{"compound": "CaEu2H6", "space_group": "I4/mmm", "method": "r2SCAN+rVV10", "remark": "the magnetic order is undecided", "net spin moment [Bohr magnetons per atom]": 1.55}
{"compound": "pyrochlore Gd2Ti2O7", "method": "HSE06", "volume [Å3/atom]": 11.9}
{"compound": "Os3Ir2Cu3", "space_group": "P-6m2", "method": "r²SCAN", "modulus of elasticity in shear [GPa]": 140, "elastic modulus [GPa]": 359}
{"compound": "Zr2VCr2Al", "space_group": "Cmcm, #63", "method": "r²SCAN", "net spin moment [Bohr magnetons per atom]": 0.09}
{"compound": "rhombohedral Pb2ScTaO6", "method": "HSE06", "computed Eg^dir [eV]": 4.08}
{"compound": "LiCuVF7", "space_group": "C2, #5", "method": "r2SCAN+U", "signed distance to the hull of all other phases (positive above) [meV atom⁻¹]": 17}
{"compound": "LaUSb2S2", "space_group": "P4/nmm", "method": "r²SCAN", "ρ [g/cc]": 7.37, "signed distance to the hull of all other phases (positive above) [meV atom⁻¹]": 4, "atomization energy per atom [eV atom⁻¹]": 4.96, "total DOS at the Fermi energy [per eV per atom]": 0.35}
{"compound": "BeCO3", "space_group": "Pma2", "method": "PBE0", "computed E_gap [eV]": 8.72}